Task: estimate the r2SCAN+rVV10 result for Ti (single atom) / free-standing pristine 1L 1H-MoS2 (at the transition state for passing through).
Answer: sheet distortion energy (E_dist) 7.41 eV

Q: What does r²SCAN give for S substituting for Al at the Σ3 (112)[1-10] symmetric tilt grain boundary in RhAl with the CsCl structure (one solute atom per 0.87 nm²) (remark: not checked against measurements)?
A: The minimum segregation energy over all sites, relative to a substitutional site in bulk RhAl (negative if bound) is -1.37 eV.

Task: estimate the r2SCAN-D4//PBE0-D3(BJ) result for the gas-phase reaction HfCl3(OEt) → HfCl3(OH) + C2H4 (remark: not checked against measurements).
Answer: one-step enthalpic barrier at 298 K 241.0 kJ/mol

Task: estimate the HSE06 on r2SCAN geometries result for an In atom (bonded to 5 O; 3.15 Å from the defect) at interstitial H (charge +1; as a hydroxyl; nearest metals Ga at 2.5 Å, In at 2.7 Å, In at 2.8 Å, Ga at 3.1 Å and In at 3.1 Å) in amorphous-phase InGaZnO4 (remark: such values missed their lab check, which had only other elements; a learned potential made the glass; the sign means little, as η is near 1).
Answer: ¹¹⁵In NMR quadrupolar coupling parameter C_Q 257 MHz

Q: What does transition-state theory on r2SCAN+rVV10 give for the reaction PH3(g) + H* → PH2* + H2(g) (exchange with a surface group; the two bonds swap partners) at a surface Si atom on H/Si(001)-(2×1) (2.36 nm² cell) (remark: not checked against measurements)?
A: The log10 of the gas-surface reaction rate in s⁻¹ per free site at a reactant gas pressure of 1 Torr and 400 °C is -11.5, the log10 of the gas-surface reaction rate in s⁻¹ per free site at a reactant gas pressure of 1 Torr and 600 °C is -8.1, the log10 of the gas-surface reaction rate in s⁻¹ per free site at a reactant gas pressure of 1 Torr and 800 °C is -5.9 and the log10 of the gas-surface reaction rate in s⁻¹ per free site at a reactant gas pressure of 1 Torr and 1000 °C is -4.4.

Task: estimate the optB88-vdW//rev-vdW-DF2 result for the reaction 2 Al3Ti(s) + AlH(CH3)2(g) → 2 TiC(s) + 7 Al(s) + 7/2 H2(g) (remark: this method missed its lab check, putting depositions too far uphill).
Answer: reaction energy (electronic) -0.20 eV, free energy change of the reaction at 200 °C, 1 bar of each gas -1.85 eV, free energy change of the reaction at 300 °C, 1 bar of each gas -2.08 eV and free energy change of the reaction at 400 °C, 1 bar of each gas -2.32 eV

Task: estimate the CCSD(T)//PBE0-D3(BJ) result for the gas-phase reaction In(NMe2)3 + H2S → In(NMe2)2(SH) + HNMe2 (remark: not checked against measurements).
Answer: molar enthalpy of reaction, Δ_rH_m, at 298 K -85.0 kJ/mol

Q: What does r²SCAN give for cubic W [Im-3m] (in shear on (112) along [11-1], other stresses relaxed)?
A: The strain energy at 1.4% shear strain is 1.7 meV/atom, the strain energy at 3.5% shear strain is 10.5 meV/atom, the strain energy at 7% shear strain is 40.6 meV/atom, the strain energy at 10.5% shear strain is 87.8 meV/atom, the strain energy at 14% shear strain is 147.7 meV/atom and the strain energy at 17.5% shear strain is 215.4 meV/atom.

Q: What does CCSD(T)//PBE0-D3(BJ) give for the gas-phase reaction MoHCp(CO)3 → MoHCp(CO)2 + CO (remark: the same calculation in ωB97M-V missed its lab check; a ground state's spin is unsure)?
A: The 298 K enthalpy of reaction is 209.5 kJ/mol.

Q: What does transition-state theory on optB88-vdW//r2SCAN+rVV10 give for TaCl5 adsorbed on amorphous SiO2 with 4.1 OH per 100 Å² of surface (1.45 nm² cell) (remark: not checked against measurements; one patch of a glass that a learned potential made; the slab has a lower form)?
A: The Ea(molecular desorption, 250 °C) in the Arrhenius rate law is 1.09 eV, the log10 of the molecular desorption rate constant in s⁻¹ at 150 °C is 4.7, the log10 of the molecular desorption rate constant in s⁻¹ at 250 °C is 7.2, the log10 of the molecular desorption rate constant in s⁻¹ at 350 °C is 8.9 and the log10 of the molecular desorption rate constant in s⁻¹ at 450 °C is 10.0.

Task: estimate the HSE result for polar orthorhombic (Pca21) Hf0.5Zr0.5O2 with La on 6.25% of the cation sites and Ta on 6.25% of the cation sites (stress-free, one quasi-random Hf14Zr14La2Ta2O64 cell).
Answer: εr^S (static, mean) 24.8, ε11^S (static, a = long axis) 21.1, b-axis static k value at fixed strain 27.3 and εc at fixed strain (static, polar axis) 25.9

Task: estimate the r2SCAN+rVV10 result for vacancy-compensated Al-doped Pca2₁ Hf0.5Zr0.5O2, Al on 6.25% of cation sites and vacancies on 1.56% of O sites ((001) film at -2% biaxial strain, one quasi-random Hf15Zr15Al2O63 cell).
Answer: mean Bader net atomic charge on aluminum 2.60 e, mean Bader net atomic charge on hafnium 2.72 e, mean Bader net atomic charge on zirconium 2.68 e and mean Bader net atomic charge on oxygen -1.37 e

Q: What does ωB97M-V/C-PCM//B3LYP-D4 with no outer waters give for the substitution of C6H4N3⁻ for H2O in aqueous [Fe(H2O)6]³⁺ to form [Fe(C6H5N3)(OH)(H2O)4]²⁺ (ligand, in any protonation state: benzotriazole) (remark: the same calculation in ωB97M-V/SMD missed its lab check)?
A: The lg K for complex formation at 25 °C is 28.5.

Q: What does r2SCAN-D4//ωB97X-D3(BJ) give for gaseous Pt(CO)2(CNMe) (name: dicarbonyl(methyl isocyanide)platinum) (remark: not checked against measurements)?
A: The IP_vert is 8.29 eV, the adiabatic IP is 7.59 eV, the vertical first electron affinity is 0.62 eV, the electron affinity (adiabatic) is 1.13 eV and the vertical detachment energy of the anion is 1.54 eV.

Task: estimate the r2SCAN + Boltzmann transport with a constant mean free path result for orthorhombic yttrium palladium silicide Y3Pd2Si3 [Cmcm] (r2SCAN structure, axes a < b < c) (remark: not checked against measurements).
Answer: orbital contribution to the transverse MR ratio (3-axis avg., B·λ = 100 T·nm) 1.5 %, orbital contribution to the transverse MR ratio (3-axis avg., B·λ = 1000 T·nm) 34 %, orbital Δρ/ρ (B ∥ I, three-axis average, Bℓ = 100 T nm) 0.61 % and orbital Δρ/ρ (B ∥ I, three-axis average, Bℓ = 1000 T nm) 11 %

Task: estimate the GGA-PBEsol result for Sn_2 cluster on graphene (lowest form found, unreacted with the surface) (remark: the same calculation in r2SCAN+rVV10 missed its lab check; the program warned about an electronic state).
Answer: Eb/n relative to isolated gas-phase atoms (positive = bound) 1.49 eV

Task: estimate the HSE result for a carbon substitutional in diamond-cubic Ge [Fd-3m] (with the pure elements as reservoirs) (remark: an unsure finite-size correction; not checked against measurements).
Answer: formation energy (EF = Eg/2) 2.65 eV, lowest-formation-energy charge state at midgap 0.00 e and defect formation energy at the valence band maximum (q = 0) 2.65 eV

Task: estimate the ωB97X-D3(BJ) result for gaseous TiF4(SMe2)⁺ (doublet, in loosely held pieces, cation of: (dimethyl sulfide)tetrafluorotitanium).
Answer: zero-point vibrational energy (ZPVE) 2.326 eV

Q: What does optB88-vdW give for RuO4 adsorbed on bare C54-TiSi2(001) (coverage 0.64 per nm², intact) (remark: not checked against measurements; partly dissociated, with a bond stretched by over 18%; the thin slab distorts; the surface is metastable, as it has a lower form; at best metastable, as a reacted form is lower in r2SCAN+rVV10; a bond of the surface opens)?
A: The electronic adsorption energy ΔE_ads, exothermic negative is -9.94 eV.

Task: estimate the HSE06 on r2SCAN+rVV10 geometries result for a 3-layer stack of BN in Ab Bc Cb stacking (sites lettered from the bottom, anions in capitals) (remark: not checked against measurements).
Answer: calculated band gap Eg 5.58 eV

Task: estimate the r²SCAN result for an N dangling bond (backed by three Ga) with added H near the interface of SiO2 on GaN(1-100) (0.9 Å into the GaN from interface 2) (remark: one site in one model; a lower structure may be missing; not checked against measurements).
Answer: binding energy (positive if bound) relative to interstitial H 5.7 Å into the GaN (Fermi level at the VBM of GaN) 2.53 eV, binding energy (positive if bound) relative to interstitial H 5.7 Å into the GaN (Fermi level at mid-gap of GaN) 3.46 eV and binding energy (positive if bound) relative to interstitial H 5.7 Å into the GaN (Fermi level at the CBM of GaN) 3.08 eV

Q: What does B2GP-PLYP-D3(BJ)//ωB97X-D3(BJ) give for the gas-phase DEA reaction WO2H2 + e⁻ → WO2H⁻ + H (remark: not checked against measurements; a ground state's spin is unsure)?
A: The 0 K thermochemical threshold energy is 1.47 eV.

Task: estimate the HSE06 on r2SCAN+rVV10 geometries result for zinc blende AlN doped with 41.7% Sc on the cation sites (stress-free, one quasi-random Al28Sc20N48 cell) (remark: not checked against measurements).
Answer: ΔE_VBM with respect to the wurtzite phase (aligned at anion sites) -0.24 eV and CBM relative to wurtzite CBM (aligned at the anions) -0.48 eV

Task: estimate the rev-vdW-DF2//r2SCAN+rVV10 result for the reaction Hf* + 4 Cl* + 2 NMe3(g) → Hf vacancy + HfCl4(NMe3)2(g) at a top Hf atom (originally bonded to 4 O and 3 Cl) on chlorinated monoclinic HfO2(-111) surface at a Cl coverage of 9.2 nm⁻² (1.31 nm² cell) (remark: not checked against measurements; includes the strain of a crowded layer; may include a rearrangement of the surface).
Answer: total reaction energy per atom removed -0.83 eV